DFT results

Compound; Space group; System; Functional; Remark; Result
SrAcIn4Bi4; P-3m1; -; r2SCAN+rVV10; -; net spin moment 0.00 μB/atom
F36 Mo3 O4 Sb4 V1; P1; -; r2SCAN+rVV10; the magnetic order is undecided; net spin moment 0.02 μB/atom
Ba8Ca8Mo7TeF56; P1; (001) surface; r2SCAN+U; -; specific surface energy 0.49 J m-2
kesterite Ag₂ZnGeSe₄(102) surface; -; -; r2SCAN+rVV10; -; specific surface energy 0.53 J m-2